LaGaAl [P-6m2]; GGA-PBEsol; volume 23.8 Å^3/atom
SrCuCoF7 [C2/c]; r²SCAN; volume 14.1 Å^3/atom
LuMnFeO4 [P2_1/m]; r²SCAN; volume 12.4 Å^3/atom
NaLi3(SO4)2 [P1]; HSE; volume 12.4 Å^3/atom